Simulation summary

Formula, Space group, System, Method, Remark, Result, observed
monoclinic CuMn2GaO6(001) surface, #15, on: cation, r2SCAN+U, -, adsorption energy of CO on a metal or metalloid ion -2.08 eV, -
BiInO3, Pna21, -, r2SCAN meta-GGA, -, bulk modulus 105 GPa, -
LaNiZn, Pnma, -, r2SCAN meta-GGA, -, formation energy -0.35 eV/atom, -
orthorhombic Mn2FeGaAl2, #47, -, r2SCAN meta-GGA, -, bulk modulus 114 GPa, -
Li3Mg2Zn7In3Se2S13, P1, (423) surface, r2SCAN meta-GGA, -, surface energy 0.57 J/m2, -
orthorhombic K2ZnSe2(010) surface, #72, -, r2SCAN+rVV10, -, surface energy 0.27 J/m2, -
KHg4Ga5S12, P1, -, r2SCAN meta-GGA, -, volume 23.8 Å³/atom, -
α-SnS, #62, -, HSE06 with spin-orbit coupling, -, excess of the least direct gap over the band gap by HSE06 with spin-orbit coupling 0.30 eV; narrowing of HSE06's band gap by spin-orbit coupling 0.02 eV, -
β-YF3, -, -, r2SCAN meta-GGA, -, formation energy -4.49 eV/atom, "formation enthalpy = -410.7 kcal/mol (orthorhombic, 298 K)"
orthorhombic LiAlTeSe, #33, -, r2SCAN+rVV10, -, volume 26.3 Å³/atom, -
tetragonal ZrTaIr2SnSb, #115, -, r2SCAN meta-GGA, -, shear modulus 79 GPa; Young's modulus 206 GPa, -
monoclinic MgGa2I8(100) surface, #12, -, r2SCAN+rVV10, -, surface energy 0.14 J/m2, -
γ-Sn3N4, -, -, r2SCAN meta-GGA, -, formation energy 0.09 eV/atom, -
rhombohedral RbSc8Cl8, #166, -, DFT (PBEsol), -, formation energy -1.51 eV/atom, -
HfGe, P21/m, -, r2SCAN meta-GGA, -, shear modulus 68 GPa; Young's modulus 175 GPa, -
rhombohedral MnCo3Al4, #166, -, r2SCAN meta-GGA, the magnetic order is undecided, largest atomic moment 3.22 μB; magnetisation 0.00 T; size of the spin polarisation at Fermi level 0.00 %; lead of parallel spins over the best other order -3 meV per magnetic atom, -
RhVO4, Cmcm, (112) surface, r2SCAN meta-GGA, -, surface energy 1.27 J/m2, -
Ti3Al5, C2/m, (001) surface, r2SCAN meta-GGA, -, work function 4.49 eV, -
tetragonal NaCo8Al6Bi2, #123, -, r2SCAN meta-GGA, -, net magnetic moment 0.00 μB/atom, -
trigonal Mg4Au2O3, #164, -, r2SCAN meta-GGA, -, volume 12.1 Å³/atom, -
rhombohedral Ba4W3O12, #166, -, r2SCAN meta-GGA, -, largest atomic moment 0.50 μB; magnetisation 0.00 T; size of the spin polarisation at Fermi level 0.00 %; lead of parallel spins over the best other order -15 meV per magnetic atom, -
triclinic Lu6Mg3O2N2Se6F2, #2, -, r2SCAN+rVV10, -, net magnetic moment 0.00 μB/atom, -
GeSi2O6, C2, -, r2SCAN meta-GGA, -, density 3.21 g/cm³; energy above competing phases 25 meV/atom; cohesive energy 5.96 eV/atom, -
LuHf2O5I, P21/c, -, r2SCAN meta-GGA, -, formation energy -3.48 eV/atom, -